Computed values

r2SCAN gives tetragonal Sr2TiGeO6 (I4_1/amd) a formation energy per atom of -2.97 eV per atom.
HSE06 gives monoclinic Bi2UO6 (P2_1/c) a calculated band-gap energy of 3.54 eV.
r2SCAN+rVV10 gives InAlBi2 (Pccm) an average volume per atom of 30.2 Å³/atom.
r2SCAN+rVV10 gives Cs7KTl4Mn4Br8Cl16 (C2) an average volume per atom of 31.2 Å³/atom.